| formula | space group | method | result |
|---|---|---|---|
| LaMgTiN3 | Cc | r²SCAN | ρ 5.44 g/cm³; formation energy with respect to competing phases 8 meV atom⁻¹; E_coh 5.66 eV atom⁻¹ |
| NdTi₅Sb | I4mm, no. 107 | r²SCAN | ρ 5.81 g/cm³; formation energy with respect to competing phases 273 meV atom⁻¹; electronic density of states at the Fermi level N(E_F) 0.83 per eV per atom |
| Ca₃RuInP₄ | C2/m, no. 12 | r²SCAN | net magnetic moment μ 0.0 μB per atom |
| CeSiC2 | I-42d | HSE06 | heat of formation 0.1 eV atom⁻¹ |